amorphous HfO2 with 6.7×10¹⁴ OH/cm², reaction O-H* + HfCl4 → O-HfCl3* + HCl at a full inhibitor layer of isopropanol (bound by iPrOH + OH* → C3H7O* + H2O; 5.0 per nm²), surface cell area 1.19 nm², p = 10 Pa / transition-state theory on HSE06-D3(BJ)//r2SCAN+rVV10 (remark: not checked against measurements; from a constrained structure, not a true saddle; includes a rearrangement of the surface; one patch of a glass that a learned potential made; other bonds change too; with estimated vibrations) / common logarithm of the net per-site reaction rate in s⁻¹ at 150 °C, competition from other reactions ignored -22.5 / common logarithm of the net per-site reaction rate in s⁻¹ at 250 °C, competition from other reactions ignored -18.5 / common logarithm of the net per-site reaction rate in s⁻¹ at 350 °C, competition from other reactions ignored -15.7